formula & space group & observed & method & r2SCAN band gap with spin-orbit coupling [eV] \\
\hline
Sr4BiPO & I4mm & - & r2SCAN+SOC & 1.03 \\
C$_{20}$H$_{26}$O$_{16}$Zn$_{2}$ & P$\bar{1}$ & - & r2SCAN+SOC & 2.93 \\
Ca$_{2}$GeO$_{4}$ (calcium orthogermanate) & Fddd & - & r2SCAN+SOC & 4.32 \\
Rb$_{4}$P$_{2}$S$_{6}$·6H$_{2}$O & P2$_{1}$/c & - & r2SCAN+SOC & 3.83 \\
Sr$_{2}$VO$_{3}$(PO$_{4}$) & Cm & - & r2SCAN+SOC & 3.69 \\
Sr3P2S8 & P-3m1 & - & r2SCAN+SOC & 2.02 \\
C$_{9}$H$_{10}$F$_{6}$O$_{5}$ & P2$_{1}$ & - & r2SCAN+SOC & 5.25 \\
NaSF$_{5}$ & Pnma & - & r2SCAN+SOC & 5.81 \\
MgBe2Te3 & Cc & - & r2SCAN+SOC & 2.18 \\
C12H17IO3 & P21 & - & r2SCAN+SOC & 3.65 \\
K2Cd2Te2Se & C2/m & - & r2SCAN+SOC & 1.76 \\
C10H24N2O2 & P21 & - & r2SCAN+SOC & 5.27 \\
Li$_{3}$GaGeO$_{5}$ & Pna2$_{1}$ & - & r2SCAN+SOC & 4.14 \\
ordered Hg$_{0.25}$Zn$_{0.75}$S & P$\bar{4}$3m & - & r2SCAN+SOC & 1.72 \\
KSrPO4 & Pnma & - & r2SCAN+SOC & 6.09 \\
C6H16N2O10Te2V2 & P-1 & - & r2SCAN+SOC & 3.28 \\
Sr$_{2}$MgTeO$_{6}$ & C2/m & - & r2SCAN+SOC & 3.54 \\
Ba2ZnTeS5 & Cmc21 & - & r2SCAN+SOC & 0.75 \\
FrInO$_{2}$ & I$\bar{4}$2d & - & r2SCAN+SOC & 2.22 \\
C$_{10}$H$_{8}$CdCl$_{4}$N$_{2}$ & P2$_{1}$/c & - & r2SCAN+SOC & 3.72 \\
alpha-lithium nitride & - & band gap = 2.2 eV (300 K) & r2SCAN+SOC & 1.48 \\
Cs$_{3}$La$_{2}$YSe$_{6}$ & C2/m & - & r2SCAN+SOC & 2.28 \\
K$_{3}$Tl$_{3}$PbBr$_{8}$ & R$\bar{3}$m & - & r2SCAN+SOC & 3.25 \\
CsGaHfCl$_{6}$ & P$\bar{3}$1c & - & r2SCAN+SOC & 3.47 \\